First-principles data

MnWI5 (Cmme) | r2SCAN+U | V/N 44.4 Å^3/atom
sodium lanthanum iron oxide (Na₂La₃Fe₃O₁₂) (P1) | r2SCAN+U | mass per unit volume 5.80 g cm⁻³ | formation energy with respect to competing phases 48 meV/atom | N(EF) 0.07 per eV per atom